DFT results

rhombohedral YBiMg2O6 (R3, no. 146)
functional: r2SCAN meta-GGA
electron Fröhlich parameter α_e: 1.71
e⁻ polaron binding energy: 121 meV
electron-polaron mass m_pol: 0.79 mₑ
hole Fröhlich coupling constant: 6.20
mean energy of the longitudinal polar phonons: 69 meV

orthorhombic Ca2ZnP2 (Cmc21, no. 36)
functional: r2SCAN meta-GGA
electron Fröhlich parameter α_e: 0.746
e⁻ polaron binding energy: 29 meV
electron-polaron mass m_pol: 0.43 mₑ
hole Fröhlich coupling constant: 0.796
binding energy of the hole polaron: 31 meV
effective mass of the hole polaron: 0.53 mₑ

tetragonal Cs2Ag2TiS4 (P42/mcm, no. 132), temp. 300 K
functional: r2SCAN+rVV10
phonon thermal conductivity in the a direction inside one 100 nm grain: 0.87 W m-1 K-1
κ_L ∥ b (within one 100 nm grain): 0.87 W m-1 K-1
single-grain lattice thermal conductivity κ_l (c axis, 100 nm grain): 0.51 W m-1 K-1

hexagonal CaPdTe (P63/mmc, no. 194)
functional: HSE06 + SOC
300 K conductivity-to-relaxation-time ratio (undoped): 0.036 ×10¹⁸ per Ω m s
600 K conductivity-to-relaxation-time ratio (undoped): 0.37 ×10¹⁸ per Ω m s
900 K conductivity-to-relaxation-time ratio (undoped): 1.2 ×10¹⁸ per Ω m s

tetragonal MgHg3Te4 (I-42m, no. 121)
functional: r2SCAN+rVV10
highest lattice vibrational frequency: 259 cm-1
highest zone-center longitudinal optical phonon frequency: 259 cm-1
average phonon frequency: 103 cm-1
Θ_D from the first moment of the phonon DOS: 197 K
largest phonon band gap: 103 cm-1
zero-point energy: 19.1 meV per atom

rhombohedral MgCoFe4O8 (R3m, no. 160), temp. 600 K
functional: r2SCAN+U
lattice contribution to the thermal conductivity parallel to a: 8.7 W m-1 K-1
κ_L along b: 8.7 W m-1 K-1
κ_ph ∥ c: 8.0 W m-1 K-1

tetragonal In2SnTe (I-42d, no. 122)
functional: r2SCAN + SOC
remark: The undoped crystal's own electrons and holes change the coefficient by 10 μV/K or more up to 10¹⁹ per cm³ at 300 K, up to 10¹⁹ at 600 K and up to 10²⁰ at 900 K, and the second set's often at heavier doping and lower temperature too. Those values, of which some even have their sign reversed, hang on the gap, and on giving electrons and holes the same relaxation time. r2SCAN usually makes a gap too narrow. HSE06 gives these bands a gap of 0.19 eV
300 K conductivity-to-relaxation-time ratio (undoped): 0.38 ×10¹⁸ per Ω m s
600 K conductivity-to-relaxation-time ratio (undoped): 0.99 ×10¹⁸ per Ω m s
900 K conductivity-to-relaxation-time ratio (undoped): 1.9 ×10¹⁸ per Ω m s

cubic MnGa4 (Im-3m, no. 229)
functional: r2SCAN meta-GGA
formation energy: -0.14 eV atom⁻¹